Simulation summary

CH3CH2OH(ads) → CH2CH2OH(ads) + H(ads) on Ru(0001) at a CH2CHCH2 precoverage of 2.9 nm⁻², 1.02 nm² cell
functional: RPBE//rev-vdW-DF2
remark: any barrier to entering the layer is left out
transition-state energy relative to the gas-phase reactant: 1.66 eV

one S atom on suspended graphene with a hexavacancy whose 6 rim carbons are each passivated by one F
functional: r²SCAN+rVV10
remark: the atom probably desorbs more easily than it passes
ΔE_ZPE for permeation through the sheet, starting from the adsorption site: -0.01 eV

Al(CH3)3Cl* + Rh(CO)2* → Al(CH3)2Cl* + Rh(CH3)(CO)2* on Rh(100)
functional: RPBE//rev-vdW-DF2
remark: this method puts whole depositions too far uphill
reaction energy for separately adsorbed reactants and products: -0.57 eV

VN (#187), Si_i diffusion
functional: HSE06 on r²SCAN geometries
remark: not checked against measurements; a hybrid on so coarse a k-mesh is unreliable in a metal
barrier to long-range 3D migration: 2.24 eV

a-Al2O3-coated MoS2 monolayer, Al atom (bonded to 3 O at 1.71 to 1.86 Å and 1 S at 2.23 Å; bonded to the added S; 2.1 Å into the amorphous Al2O3 from the interface) at S on O's site (charge 0; 1.0 Å into the amorphous Al2O3 from the interface) in a stack
functional: PBEsol ΔSCF on HSE06+D3(BJ) geometries
remark: atoms' shifts narrowly missed their lab check; one small model of the interface; the frozen core made Al's shifts 12% off in test molecules
Al 2p XPS peak shift toward higher binding energy from the average position inside the amorphous Al2O3 before the defect is introduced: -0.82 eV
ΔE_init(Al 2p) relative to the mean binding energy inside defect-free a-Al2O3: -0.53 eV
final-state shift ΔEFS(Al 2p) vs. the mean line inside a-Al2O3 without the defect: -0.29 eV

amorphous In-Ga oxide (In:Ga = 1:5), Ga atom (bonded to 4 O; to 5 O without the defect; 2.77 Å from the defect) at interstitial H (charge +1; as a hydroxyl; nearest metals Ga at 2.3 Å, Ga at 2.6 Å, Ga at 2.8 Å, Ga at 2.8 Å and Ga at 2.8 Å)
functional: LAK on r²SCAN geometries
remark: such values missed their lab check; a learned potential made the glass
nuclear quadrupole coupling constant C_Q of ⁷¹Ga: 12.0 MHz

HfZrO4 (Pc), W on Hf's site next to a vacancy of Zr, polar orthorhombic phase, Hf and Zr in alternate (001) planes, charge -3, spin 1/2, about C1 symmetry, nucleus: Zr with 7 O at 2.04 to 2.25 Å, 3.47 Å from the atom with the most spin
functional: PBEsol on HSE06 geometries
Voronoi spin population of the atom: 0.007 electrons

five-coordinate site of GaF3(01-12), reaction Ga(C2H5)3* → Ga vacancy + Ga(C2H5)3(g) at a top Ga atom (originally bonded to 5 F), 2.01 nm² cell
functional: HSE06-D3(BJ)//r²SCAN+rVV10
remark: not checked against measurements; a state may be metastable
E_des(etch product): 2.17 eV

GaP, Rh_Ga defect, net spin 3 μB at charge -1 and 2 μB at charge -2
functional: HISS
remark: such values missed their lab check
Franck–Condon shift dFC in charge state -1, from the geometry of charge state -2: 0.20 eV
HR factor, q = -1, starting at the q = -2 geometry: 11
effective phonon energy at charge -1, -1/-2 configuration coordinate: 17 meV
Franck–Condon shift dFC in charge state -2, from the geometry of charge state -1: 0.19 eV
HR factor, q = -2, starting at the q = -1 geometry: 11
effective phonon energy at charge -2, -1/-2 configuration coordinate: 17 meV

alpha-quartz SiO2 (P3221), B on Si's site next to interstitial Na, in its lowest form at each charge
functional: DD-r²SCAN
remark: the supercell may bias an open shell's anisotropy; not checked against measurements
lowest principal value of the force dipole tensor at defect charge q = +1, Fermi level at the top of the valence band (positive when it dilates the crystal): -4.5 eV
intermediate principal value of the elastic dipole tensor (positive = expansive) for charge state +1, Fermi level at the VBM: -1.5 eV
largest principal value of the elastic dipole tensor in charge state +1 with the Fermi level at the VBM (positive for lattice expansion): 10.4 eV

Si36F8O68 model of FSG (SiOF) containing 7 atom % F, reaction Si-F + H2S → Si-SH + HF of one molecule with one Si-F bond, at one 1.58 Å bond picked for a low transition state and for a low product, with the attacked Si bonded to 1 F and 3 O, and the leaving F to 1 Si
functional: PBE0-D3(BJ) on r²SCAN+rVV10 geometries
remark: the same calculation in r2SCAN+rVV10 missed its lab check on reaction energies; the glass is a bond-switching model
reaction energy E_rxn (w.r.t. the isolated molecule and bare glass, by-product outgassed, negative if downhill): 0.63 eV

HfO2 on SiO2/Si(001), Si atom (bonded to 1 O at 1.65 Å and 3 Si at 2.33 to 2.37 Å; bonded to the added O; 1.9 Å into the Si from the Si/SiO2 interface at the channel's upper face) at interstitial O (charge 0; 0.8 Å into the Si from the Si/SiO2 interface at the channel's upper face) in a stack
functional: r²SCAN ΔSCF on HSE06 geometries
remark: atoms' shifts narrowly missed their lab check; one small model of the interface; the frozen core made Si's shifts 12% too large in test molecules
silicon 2p core-electron binding energy relative to its average inside the Si with the defect absent: 0.69 eV

one niobium atom incorporated on the tantalum sublattice of TaSi2 at 4.2 Å below the silicon-terminated (10-12) face
functional: BEEF-vdW on rescaled rev-vdW-DF2 geometries
remark: the same calculation in rev-vdW-DF2 missed its lab check on pure metals
ΔE_sub (Nb from Nb(s), Ta to Ta(s)): -0.22 eV

interstitial O near the interface of amorphous ZrO2 on amorphous Al2O3, 3.2 Å into the amorphous ZrO2 from interface 2, bonded to 2 O at charge +2, bonded to 3 Zr at charge -2
functional: HISS
remark: one site in one model; its depth differs with its charge; the same calculation in HSE06 missed its lab check
disproportionation energy U_eff for 2 D^q → D^(q+1) + D^(q−1), q = +1: 0.27 eV

clean TiO2 anatase (101), ordered monolayer of the carboxylic acid C12H25NO2 (R-COOH → RCOO* + H*, R = 11-aminoundecyl, H* on a surface anion), 3.45 molecules per nm², 2 per cell
functional: r²SCAN+rVV10 on rev-vdW-DF2 geometries
remark: not checked against measurements
average reaction energy per adsorbate (uncoated surface and gas as reference, negative = favourable): -2.34 eV

aqueous-phase scission of the molybdenum–oxygen bond in MoO2(OH)-OMoO2OH (a molecular model for MoO3) by the OH⁻ ion, 2 further explicit waters, etchant at 1 mol/L, hydrolysis
functional: LC-ωPBE-D3(BJ)/SMD//B3LYP-D4
remark: this method missed its lab check; the change with temperature is unreliable; the metal has fewer neighbors than in many solids, so may react far more easily than its film; the metal may hold too few waters; ωB97M-V's barriers on metals are below measured ones; forms with a further bridge, which can be much lower, were left out
log10(k_Eyring/s⁻¹) per bond at 80 °C with 1 mol/L etchant: 8.7

C (Fd-3m), F on C's site, neutral, 1 unpaired electron
functional: HSE06 (partly with r²SCAN force constants) + T-matrix
remark: not checked against measurements; leaves out scattering by the defect's spin or reorientation; from a small supercell, whose images affect the defect strongly
lowest resonance frequency in phonon scattering from the phase shifts, including broad resonances: 9.3 THz

gaseous GaMe(NH2)2, name: diamido(methyl)gallium
functional: binary-encounter-Bethe (BEB) theory on G0W0 levels//ωB97X-D3(BJ)
remark: not checked against measurements
10 eV total electron ionisation (EI) cross-section: 0.132 Å²
12 eV total electron ionisation (EI) cross-section: 0.765 Å²
15 eV total electron ionisation (EI) cross-section: 2.01 Å²
20 eV total electron ionisation (EI) cross-section: 4.61 Å²
30 eV total electron ionisation (EI) cross-section: 8.22 Å²
50 eV total electron ionisation (EI) cross-section: 11.3 Å²

isolated slab with 6 metal-atom layers built from bulk ferroelectric Pca21 HfO2 in the (100) orientation, polar axis c, with 4 H2O taken up on each face per 25 Å² cell
functional: HSE06 on r²SCAN+rVV10 geometries
remark: the same calculation in r2SCAN+rVV10 missed its lab check; the bare film is only metastable
total-energy change on adsorption per H2O added to the pristine slab (negative if stabilizing): -0.890 eV

Ga-P bond breaking by H3PO4(aq) in GaP modeled as a Ga(OH)2(H2O)-PH2 cluster, 4 further explicit waters, etchant at 1 mol/L, a path on which the metal first binds the new group
functional: r²SCAN-D4/SMD//B3LYP-D4
remark: this method missed its lab check; the change with temperature is unreliable; the metal has fewer neighbors than in many solids, so may react far more easily than its film; the metal may hold too few waters; ωB97M-V's barriers on metals are below measured ones
log10(k_Eyring/s⁻¹) per bond at 80 °C with 1 mol/L etchant: 5.1
log10(k_Eyring/s⁻¹) per bond at 160 °C with 1 mol/L etchant: 6.5

HfO2 on In-terminated InAs(001), As atom (bonded to 1 Si at 2.42 Å and 3 In at 2.67 to 2.74 Å; bonded to the added Si; 1.9 Å into the InAs from the interface) at an In dangling bond (backed by two As and one O) with Si in place of the In (charge +1; spin moment 1 μB; 0.1 Å into the InAs from the interface) in a stack
functional: HSE06 ΔSCF
remark: atoms' shifts narrowly missed their lab check; one small model of the interface; the mean of any spin-split line
shift in the arsenic 3d core-electron binding energy from its mean inside the pristine InAs: 0.40 eV

GaN with SiO2 films on its polar faces, Ga atom (bonded to 2 N at 1.91 to 1.94 Å and 1 Ga at 2.47 Å; 2.5 Å from the defect's centre; 1.4 Å into the GaN from the interface at the Ga face (0001) of GaN) at an N vacancy with added F (charge 0; 0.2 Å into the GaN from the interface at the Ga face (0001) of GaN) in a stack
functional: HSE06 hybrid DFT
remark: one small model of the interface
q_IAO(Ga) in the ground state: 0.66 e

bond cleavage in HCHO* to yield HCO* and H* on Ir(111) with an acetylacetonate adlayer of 3.1 ligands nm⁻², 1.61 nm² cell, acac: acetylacetonate
functional: optB88-vdW//rev-vdW-DF2
remark: the same calculation in rev-vdW-DF2 missed its lab check on clean surfaces' barriers; the layer has a lower arrangement that the search missed; the layer rearranges into a higher form than its reference, and a lower one may exist; the search may have missed a lower arrangement of the layer; any barrier to entering the layer is left out; the saddle is mainly another motion than the bond's breaking
transition-state energy relative to the gas-phase reactant: -0.64 eV

Pt segregant at the Σ11 (113)[1-10] STGB in fcc Cu, substituting for Cu 1.2 Å from the boundary plane, one solute atom per 0.85 nm²
functional: r2SCAN meta-GGA
remark: this method missed its lab check
ΔE_seg (bulk Cu substitutional reference, negative = exothermic segregation): 0.01 eV

Hf0.5Zr0.5O2 in the polar orthorhombic Pca2_1 structure with S substituted on 1.56% of the anion sites, stress-free, one quasi-random Hf16Zr16O63S cell
functional: r²SCAN+rVV10
remark: not checked against measurements
cell parameter a: 5.267 Å
lattice parameter b: 5.059 Å
unit-cell dimension along the c axis: 5.070 Å

molybdenite (MoS2) (#194), (Va_S–Ta_Mo) defect complex, 2H polytype, at the measured lattice, charge -1
functional: r2SCAN meta-GGA
remark: such values missed their lab check, which had only other elements
average change in molybdenum 3d binding energy from its perfect-crystal value for 2 atoms 2.5 Å from the defect center (initial-state approximation): -0.61 eV
average change in sulfur 2p binding energy from its perfect-crystal value for 2 atoms 2.5 Å from the defect center (initial-state approximation): -0.65 eV
initial-state ΔBE(S 2p) vs. defect-free crystal (single atom at r = 2.6 Å from defect center): -0.79 eV
average change in sulfur 2p binding energy from its perfect-crystal value for 2 atoms 3.3 Å from the defect center (initial-state approximation): -0.40 eV
average change in molybdenum 3d binding energy from its perfect-crystal value for 2 atoms 3.4 Å from the defect center (initial-state approximation): -0.45 eV
average change in sulfur 2p binding energy from its perfect-crystal value for 2 atoms 3.4 Å from the defect center (initial-state approximation): -0.61 eV

In-Ga-Zn oxide (amorphous, 3:1:1 metal atomic ratio), In atom (bonded to 5 O; 2.76 Å from the defect) at an O vacancy holding one H (charge +1; as H on metal; the missing O was bonded to 1 In and 2 Ga; nearest metals Ga at 1.9 Å, Ga at 2.2 Å, In at 2.8 Å, In at 3.4 Å and In at 3.5 Å)
functional: LAK on r²SCAN geometries
remark: such values missed their lab check, which had only other elements; a learned potential made the glass
quadrupole coupling constant C_Q of ¹¹⁵In: 284 MHz

MgAl2O4 spinel (Fd-3m), Ni on Al's site
functional: r²SCAN with HSE06 band edges
remark: such peaks were too low in GaN; this method missed its lab check on levels
vertical emission energy for radiative electron capture by the 0 state: 2.75 eV

nitrogen vacancy with an added hydrogen atom near the interface of Al2SiO5 deposited on GaN(0001), 1.5 Å into the GaN from interface 1, the Ga face, (0001), of GaN against Al2SiO5
functional: HSE06 hybrid DFT
remark: one site in one model; the passivant doesn't stay bonded at the defect; its depth differs with its charge
total spin magnetization in charge state +2: 0.00 Bohr magnetons
closest-neighbor bond length of the H atom, to O, charge state +2: 1.089 Å
IAO charge of the H atom, charge state +2: 0.38 e

adsorbate-free Al (111) facet, C atom (bonded to H and 2 O, and to Al of the surface) of intact adsorbed HCOOH, coverage 0.91 per nm²
functional: RPBE ΔSCF on r²SCAN+rVV10 geometries
remark: its lab check passed, but had no case like this
binding energy of the C 1s photoemission line (zero at the Fermi level, calibrated using one measured line): 286.36 eV

a Ge dangling bond (backed by two Ge and one Si) near the interface of SiO2 on relaxed Si0.25Ge0.75(001), 0.5 Å into the Si0.25Ge0.75 from interface 2, total charge 0, reaction: Ge-H → bare Ge + H in a nearby bond
functional: HISS
remark: one path at one site in one model; the same calculation in HSE06 missed its lab check
energy of reaction (final minus initial state): 1.57 eV

GaAs(110) (clean surface), F atom (bonded to Mo; one of 6 alike) of intact adsorbed MoF6, coverage 0.74 per nm²
functional: PBEsol ΔSCF on r²SCAN+rVV10 geometries
remark: not checked against measurements; less sure, as electrons probably drifted into a level that the hole pulls down
ΔBE(F 1s) vs. F bonded to Mo in MoF6(g): -3.48 eV